compound & symmetry & case & method & remark & result \\
\hline
corundum (Al2O3) & - & cerium-on-aluminum substitution (Ce_Al), defects of charge +1 at 1×10²⁰ cm⁻³, no scattering by free electrons or holes, mean over crystal directions & r2SCAN + T-matrix and Boltzmann transport & this method missed its lab check on dopants that give free carriers; the defect's scattering is probably a little low; may not be converged in the phonon mesh & reduction of the lattice thermal conductivity at 300 K 35 %; added thermal resistivity at 300 K 13 m K/kW \\
t-ZrO2 (space group P42/nmc) co-doped with 6.25% Y and 6.25% Gd on cation sites plus 3.12% compensating V_O per O site & - & zero stress, one Zr28Y2Gd2O62 special quasirandom structure (SQS) & LDA & not checked against measurements; 4f levels left out & calculated band gap (counting any defect levels) 3.90 eV \\
hydroxylated α-cristobalite SiO2(101) (single silanols, 4.9 OH/nm²) & - & O atom (in C4H10AlO; bonded to C and Al; accepting an H bond from O) of the adsorbed product of the step O-H* + AlMe2(OiPr) → O-AlMe(OiPr)* + CH4, coverage 0.61 × 10¹⁴ cm⁻² & r2SCAN ΔSCF on r2SCAN+rVV10 geometries & its lab check passed, but had no case like this; the product may have lower forms & core-level O 1s binding energy (from the vacuum level of the adsorbate-free surface, calibrated to one measured line) 536.74 eV; core-level O 1s binding-energy shift (relative to the substrate's own line) -1.24 eV; initial-state part of the O 1s shift (relative to the substrate's own line) -1.03 eV; final-state (screening) part of the O 1s shift (relative to the substrate's own line) -0.21 eV \\
cubic Cu & Fm-3m & Cd substituting for Cu at the unstable stacking fault for 1/6[11-2] slip on (111) & r2SCAN & not checked against measurements & segregation energy (on the site nearest the fault plane, negative if bound) -0.100 eV; change in the fault energy per 1% of sites (estimated for a dilute random solution) -4.5 mJ/m² \\
fourth intermediate in the aqueous cleavage of the Si-N bond of Si(NH2)3-NHSiH3 (a cluster model of silicon nitride) by two HF & - & 3 further explicit waters, etchant at 1 mol/L, its parts already together, associative path; at this point: adduct & B3LYP-D4/C-PCM & - & Si-N distance (bond to the leaving group) 1.946 Å \\
amorphous In-Zn oxide (In:Zn = 5:1) & - & O atom (bonded to 3 In; 2.77 Å from the defect) at an O vacancy holding one H (charge +1; as H on metal; the missing O was bonded to 3 In and 1 Zn; nearest metals In at 2.0 Å, Zn at 2.5 Å, In at 2.6 Å, In at 2.8 Å and In at 3.0 Å) & r2SCAN & not checked against measurements; a learned potential made the glass; without the cell's charged background, about 0.2 eV higher per unit of positive charge; with the core hole its sign may differ & initial-state O 1s binding-energy shift (relative to its element's mean in the defect-free film) 0.14 eV; initial-state O 1s binding-energy shift (relative to the same atom without the defect) 0.21 eV \\
amorphous InGaZnO4 of low density (5.24 g/cm³) & - & O atom (bonded to 2 In and 1 Zn; 3.51 Å from the defect) at an O vacancy holding one H (charge +1; as H on metal; the missing O was bonded to 1 In, 1 Ga and 1 Zn; nearest metals Ga at 1.5 Å, Zn at 2.4 Å, In at 3.3 Å, Zn at 3.4 Å and Zn at 3.4 Å) & LAK on r2SCAN geometries & such values missed their lab check; a learned potential made the glass & quadrupole coupling C_Q of ¹⁷O 3.37 MHz \\
gas-phase dissociative electron attachment e⁻ + TeMe2 → TeMe + CH3⁻ & - & - & ωB97M-V//ωB97X-D3(BJ) & not checked against measurements & thermochemical threshold energy at 0 K 2.13 eV \\
amorphous In-Ga-Zn oxide (In:Ga:Zn = 1:1:4) & - & Zn atom (bonded to 4 O and 1 H; to 4 O without the defect; 1.79 Å from the defect) at an O vacancy holding one H (charge -1; as H on metal; the missing O was bonded to 1 In and 3 Zn; nearest metals Ga at 1.5 Å, In at 1.8 Å, Zn at 2.5 Å, Zn at 2.6 Å and Zn at 3.3 Å) & HSE06 on r2SCAN geometries & such values missed their lab check; a learned potential made the glass; metals trap two of the electrons, and in HSE06 such forms are almost never as stable as charge +1 & quadrupole coupling C_Q of ⁶⁷Zn 13.7 MHz \\
gaseous pentakis(dimethylamido)tantalum (Ta(NMe2)5) & - & Ta atom (bonded to 5 N), molecule in isolation & PBEsol ΔSCF on r2SCAN+rVV10 geometries & its lab check passed, but lacked some of these elements; less sure for a transition metal in a compound & core-level Ta 4f7/2 binding-energy shift (relative to Ta bonded to 5 Cl in gaseous TaCl5) -4.35 eV \\
dissociation of adsorbed CHCCC into adsorbed CHC and C2 on the Al-terminated Al3Ta(110) surface & - & - & harmonic transition-state theory on optB88-vdW//rev-vdW-DF2 & the same calculation in rev-vdW-DF2 missed its lab check on barriers & log10 of the forward rate constant in s⁻¹ (200 °C) -4.4; log10 of the forward rate constant in s⁻¹ (300 °C) -1.4; log10 of the forward rate constant in s⁻¹ (400 °C) 0.8; log10 of the backward rate constant in s⁻¹ (300 °C, per site at unit coverages) 2.6 \\
W(110) with its terrace covered by 5.3 Cl per nm² & - & etch step *WO2 + *Cl → WO2Cl(g) (the W is an adatom, and takes Cl from the terrace), surface area of 1.13 nm² per cell & transition-state theory on r2SCAN+rVV10 & not checked against measurements; the products lie above the transition state & log10 of the rate constant of crossing the barrier in s⁻¹ (25 °C) 0.7; log10 of the rate constant of crossing the barrier in s⁻¹ (250 °C) 6.0; log10 of the rate constant of crossing the barrier in s⁻¹ (600 °C) 8.8 \\
interstitial O in amorphous In-Ga-Zn-O with an In:Ga:Zn atomic ratio of 2:3:1 & - & peroxide site, distances for charge 0: r(In–O_a) = 2.10, 2.13 Å, r(Ga–O_b) = 1.91 Å, r(In–O_b) = 2.33 Å, E_C − E_F = 0, ref. ½O2 & HSE06 & a learned potential made the glass; not checked against measurements, and a related check on crystals missed; one site in one model & formation energy (charge 0) 1.07 eV; formation energy (charge -2) -0.96 eV \\
rutile SnO2 & P4_2/mnm & zinc-on-tin substitution (Zn_Sn), q = -2, defect density 1×10²⁰ cm⁻³, without phonon-carrier scattering & HSE06 (partly with r2SCAN force constants) + T-matrix and Boltzmann transport & the same calculation in r2SCAN missed its lab check on dopants that give free carriers; the defect's scattering is probably a little low; the change in the bonds probably reaches beyond the atoms calculated & lattice thermal conductivity at 300 K (perpendicular to c) 34.7 W/(m K); lattice thermal conductivity at 300 K (along c) 50.3 W/(m K) \\
bare Ir(111) & - & reaction BCl3 → BCl2* + Cl* (dissociative adsorption), 1.02 nm² cell & r2SCAN+rVV10 & - & zero-point correction to the activation barrier (from the adsorbed state) -0.01 eV; zero-point correction to the transition-state energy (relative to the separated reactants) -0.02 eV; zero-point correction to the adsorption energy before reaction -0.01 eV; zero-point correction to the reaction energy (from the separated reactants to the product) -0.01 eV \\
the aqueous cleavage of the Si-O bond of Si(OH)-O at a bridgehead of the cage Si(OSiH2O)3SiH (a cluster model of SiO2) by water & - & 3 further explicit waters, in pure water, associative path & r2SCAN-D4/SMD//B3LYP-D4 & this method missed its lab check & Gibbs energy barrier at 25 °C (largest rise from the reactants or any minimum reached first) 79.3 kJ/mol; log10 of the Eyring rate per bond in s⁻¹ (25 °C, in pure water) -1.1 \\